| formula | space group | system | method | remark | result |
|---|---|---|---|---|---|
| orthorhombic AlMo$_5$ | Cmmm | - | PBEsol | - | lowest optical phonon frequency at Γ (imaginary shown as negative) 151.8 cm^-1 |
| trigonal Pt$_2$Mg$_3$ | P$\bar{3}$m1 | - | vdW-DF2 | - | lowest optical phonon frequency at Γ (imaginary shown as negative) 71.84 cm^-1 |
| orthorhombic NiPt$_3$Se$_4$ | Fmmm | - | SevenNet-l3i5 (machine-learned potential) | - | lowest optical phonon frequency at Γ (imaginary shown as negative) 39.30 cm^-1 |
| orthorhombic Fe$_5$Pt$_4$Ni | Pmmm | - | PBEsol | - | lowest optical phonon frequency at Γ (imaginary shown as negative) 43.36 cm^-1 |
| monoclinic Al$_5$NAs$_3$Sb | Cm | - | PET-OMat-S (machine-learned potential) | - | lowest optical phonon frequency at Γ (imaginary shown as negative) 37.94 cm^-1 |
| monoclinic C$_{20}$H$_8$S$_2$ | P2$_1$/c | - | rVV10 | - | lowest optical phonon frequency at Γ (imaginary shown as negative) 32.84 cm^-1 |
| HfNb2Cu | P4/mmm | - | PBEsol | - | lowest optical phonon frequency at Γ (imaginary shown as negative) 79.25 cm^-1 |
| beta-brass (CuZn) | Pm-3m | +1.5% biaxial strain in the (111) plane, other dimensions held | LDA | - | lowest optical phonon frequency at Γ (imaginary shown as negative) 215.2 cm^-1 |
| wurtzite HgTe | P63mc | - | PBEsol | - | lowest optical phonon frequency at Γ (imaginary shown as negative) 17.62 cm^-1 |
| trigonal Al$_3$CoNi | P3m1 | - | EAM (force field) | - | lowest optical phonon frequency at Γ (imaginary shown as negative) 107.1 cm^-1 |
| Pd2AuSn | P4/mmm | - | r2SCAN | - | lowest optical phonon frequency at Γ (imaginary shown as negative) 52.04 cm^-1 |
| monoclinic CaSF | C2/m | - | PBEsol | - | lowest optical phonon frequency at Γ (imaginary shown as negative) 98.05 cm^-1; ⟨ε$_∞$⟩ 3.697; orientationally averaged refractive index in the long-wavelength limit 1.923 |
| tetragonal Y$_2$Mn$_3$NiSi$_4$ | P$\bar{4}$m2 | - | r2SCAN | doubtful | lowest optical phonon frequency at Γ (imaginary shown as negative) 112.6 cm^-1 |
| RhMgIn3 | Pm-3m | - | PBEsol | - | lowest optical phonon frequency at Γ (imaginary shown as negative) 34.20 cm^-1 |
| hexagonal Y$_2$TiCu$_6$ | P6/mmm | - | PBEsol | - | lowest optical phonon frequency at Γ (imaginary shown as negative) 88.60 cm^-1 |
| tetragonal YAu$_2$SnAl | P4/nmm | - | SevenNet-l3i5 (machine-learned potential) | - | lowest optical phonon frequency at Γ (imaginary shown as negative) 27.66 cm^-1 |
| cubic TaW$_2$Co | Fm$\bar{3}$m | - | BEEF-vdW | not the ground state | lowest optical phonon frequency at Γ (imaginary shown as negative) 124.9 cm^-1 |
| rhombohedral Li$_2$HCl | R$\bar{3}$m | under biaxial strain of +3% in the (0001) plane, other dimensions fixed | PBEsol | - | lowest optical phonon frequency at Γ (imaginary shown as negative) 200.0 cm^-1 |
| trigonal Nb$_3$TiC$_2$Ge$_2$ | P3m1 | - | PBEsol | - | lowest optical phonon frequency at Γ (imaginary shown as negative) 99.04 cm^-1 |
| PtFeNi4 | Pmmm | - | MACE-MPA-0 (machine-learned potential) | - | lowest optical phonon frequency at Γ (imaginary shown as negative) 82.89 cm^-1 |
| monoclinic Sc$_2$Au$_2$Cd$_3$ | C2/m | - | PET-MAD-S 1.6 (machine-learned potential) | - | lowest optical phonon frequency at Γ (imaginary shown as negative) 53.15 cm^-1 |
| trigonal Nb$_4$W$_3$Mo$_2$ | P$\bar{3}$m1 | - | PBEsol | - | lowest optical phonon frequency at Γ (imaginary shown as negative) 109.3 cm^-1 |
| tetragonal MnMoS$_4$Cl | P4/nmm | - | rVV10 | - | lowest optical phonon frequency at Γ (imaginary shown as negative) -79.12 cm^-1 |
| cubic CsNa$_2$P | Fm$\bar{3}$m | - | r2SCAN | - | lowest optical phonon frequency at Γ (imaginary shown as negative) 88.95 cm^-1 |